DFT results

W₂Te₃Se (P6̄m2, No. 187) by r2SCAN+rVV10 => CBM effective mass 0.46 m_e
KPuMo₂O₈ (P3̄m1, No. 164) by r²SCAN => CBM effective mass 5.90 m_e
Cs5KH6 (C2/m) by r2SCAN+rVV10 => CBM effective mass 0.51 m_e
Na2HfTe3O12 (R-3m) by r²SCAN => CBM effective mass 0.44 m_e